Simulation summary

1. Al in place of Hf at the 180° domain wall on (100) in polar orthorhombic (Pca21) Hf0.5Zr0.5O2, with the tetragonal pattern reversed and the polar layers in register, cations ordered in planes that alternate along c, charge -1, defect at (0, 0, 0) of the non-polar parent's cell, one defect per 51 Å² of wall, wall moving with oxygen crossing the cation plane: HSE06 on r2SCAN+rVV10 geometries (remark: not checked against measurements; the wall slides freely from some places; uncorrected for its images' field, which can attract the wall) overall energy barrier for the domain wall to pass the defect, easier direction 0.366 eV, highest overall energy barrier for domain-wall motion past the defect in the harder direction 0.534 eV
2. gas-phase electron-impact dissociative ionization HfF4(OH2) + e⁻ → H2O⁺ + HfF4 + 2e⁻: PBE0-D3(BJ)//ωB97X-D3(BJ) (remark: not checked against measurements) thermodynamic energy threshold E_thr at 0 K 13.09 eV